InMn<sub>3</sub>Cs<sub>3</sub>AsF<sub>9</sub> in #21 by hybrid DFT (HSE06) → largest atomic moment 4.31 μB, magnetisation 0.00 T, lead of parallel spins over the best other order -17 meV per magnetic atom
ZrY<sub>2</sub>N<sub>2</sub>S<sub>2</sub> in #12 by r2SCAN+rVV10 → net moment 0.00 μB per atom
TiO<sub>2</sub> in #86, (112)-oriented surface by DFT (r2SCAN) (remark: perhaps lowered by a distortion) → surface energy 0.83 J/m² [experimental value: TiO2 (rutile, P42/mnm): mean surface energy = 2.2 J/m² (anhydrous surface)]
Cu4VSe4 in P-43m by DFT (r2SCAN) → density 5.94 g/cm³, energy above competing phases 122 meV/atom, cohesive energy 3.76 eV/atom, states at Fermi level 0.25 per eV per atom